DFT results

According to B3LYP-D4/C-PCM, aqueous Si–N bond hydrolysis in the silicon nitride model cluster Si(NHSiH3)2F-NHSiH3 with assistance from H2PO4⁻ (plus 3 explicit H2O, etchant conc. 1 M, proceeding associatively) (remark: this method missed its lab check; ωB97M-V's Si-N barriers are far below those from measured etch rates) has a Gibbs free energy increase at 25 °C between the two points that define the ωB97M-V barrier of 48.7 kJ mol⁻¹.
At the HSE06-D3(BJ)//r²SCAN+rVV10 level, the reaction Fe* + 2 Cl* + Hacac(g) → Fe vacancy + FeCl(acac)(g) + HCl(g) at a top Fe atom (originally bonded to 5 Cl) on FeCl2(10-14) surface (lateral cell area of 1.50 nm²) (remark: r2SCAN+rVV10 missed its lab check on which materials etch; includes a rearrangement of the surface; the vacancy's form may be peculiar to r2SCAN+rVV10) shows a ΔE_rxn per atom removed (overall reaction) of 3.26 eV.
At the ωB97M-V/SMD//B3LYP-D4 level, silicon–chlorine bond cleavage in SiH3-Cl by HF under aqueous conditions (plus 3 explicit H2O, etchant conc. 1 M, proceeding associatively) (remark: this method missed its lab check; the change with temperature is unreliable; rough, as its top isn't a saddle) shows an activation free energy at 80 °C (largest rise from the reactants or any earlier minimum) of 42.7 kJ mol⁻¹ and a lg(k/s⁻¹) per bond from Eyring theory at 80 °C and c(etchant) = 1 mol/L of 6.6.
According to r²SCAN with HSE06 band edges, P on O's site in Dy2O3 [Ia-3] (with the pure elements as reservoirs) (remark: the guest's 4f shell is frozen; not checked against measurements) has a formation energy with the Fermi level at midgap of 6.69 eV and a most stable charge state with the Fermi level at midgap of 1 e.
According to r²SCAN+rVV10, a top Sc atom (originally bonded to 5 F) carrying 2 acac (the surface has 2 F fewer) on 5-fold site on the ScF3(100) surface (lateral cell area of 1.62 nm²) (remark: a state may be metastable; crowded by its periodic images) has a Sc Bader charge of 2.26 e, a sum of the Bader charges of the ligands of -1.32 e, an outward displacement of the Sc atom of 0.12 Å, a shortest scandium–surface bond length of 2.01 Å and a N_b(Sc–surface), remaining of 4.
According to ωB97X-D3(BJ), gaseous RhCl(OH) (name: chloro(hydroxo)rhodium) has an ω_1 (harmonic, 6 modes in ascending order) of 100 cm-1, an ω_2 (harmonic, 6 modes in ascending order) of 132 cm-1, an ω_3 (harmonic, 6 modes in ascending order) of 392 cm-1, an ω_4 (harmonic, 6 modes in ascending order) of 508 cm-1, an ω_5 (harmonic, 6 modes in ascending order) of 680 cm-1 and an ω_6 (harmonic, 6 modes in ascending order) of 3904 cm-1.
According to r²SCAN, an In atom (bonded to 6 O; 2.74 Å from the defect) at an O vacancy (charge +2; the missing O was bonded to 3 In and 1 Ga; nearest metals Ga at 2.0 Å, In at 2.3 Å, In at 2.5 Å, In at 2.7 Å and In at 3.3 Å) in amorphous ternary oxide containing indium and gallium in a mole ratio of 1 to 1 (remark: such values missed their lab check, which had only other elements; a learned potential made the glass; the sign means little, as η is near 1) has a C_Q (e²qQ/h) of ¹¹⁵In of -156 MHz and a quadrupole asymmetry parameter η of 0.91.
At the CCSD(T)//ωB97X-D3(BJ) level, gaseous SnOF (name: fluorooxotin) (remark: not checked against measurements; a ground state's spin is unsure) shows an adiabatic ionisation energy of 9.92 eV.
According to r²SCAN, an In atom (bonded to 4 O at 2.04 to 2.16 Å) in amorphous In-Ga oxide (In:Ga = 2:1) (defect-free, quenched sample 2) (remark: such values missed their lab check, which had only other elements; a learned potential made the glass) has a C_Q (e²qQ/h) of ¹¹⁵In of 268 MHz and a quadrupole asymmetry parameter η of 0.41.
According to RPBE, zinc at the [1-10] tilt Σ3 (111) symmetric coincidence-site-lattice grain boundary in BCC Mo (areal solute density 1/0.69 nm⁻²) (remark: the same calculation in r2SCAN missed its lab check) has a minimum segregation energy over all sites, relative to a substitutional site in bulk Mo (negative if bound) of -0.46 eV.
At the HSE06 on r²SCAN geometries level, an O atom (neighbours Zn at 1.90 Å (which has 3 O), Zn at 2.00 Å (4 O), In at 2.05 Å (4 O); 2.77 Å from the defect) at an O vacancy holding one H (charge 0; as H on metal; the missing O was bonded to 1 In and 3 Zn; nearest metals Zn at 1.9 Å, Zn at 2.0 Å, In at 2.2 Å, Zn at 2.2 Å and Zn at 3.1 Å) in amorphous InGaZnO_x (In/Ga/Zn molar ratio 5/1/6) (remark: not checked against measurements; a learned potential made the glass; it may ionize in a larger cell; this form is never the stable one in HSE06) shows an isotropic ¹⁷O hyperfine constant a_iso of -63.8 MHz, a ¹⁷O hyperfine principal value (smallest in magnitude) of -59.6 MHz, a ¹⁷O hyperfine coupling A_yy (intermediate-magnitude principal value) of -60.4 MHz and a principal value of A(¹⁷O) with the largest magnitude of -71.6 MHz.
According to LDA on r²SCAN+rVV10 geometries, an unsupported (001) nanosheet comprising 6 cationic layers of t-Hf0.5Zr0.5O2 (P42/nmc) (indexed using lattice parameters 3.6, 3.6 and 5.2 Å, Hf planes alternating with Zr planes, 1 exchange(s) of type O → 2 F per 26 Å² on each of the two surfaces) (remark: not checked against measurements) has a parent bulk phase energy with the monoclinic (P21/c) bulk set to zero of 84.5 meV per cation.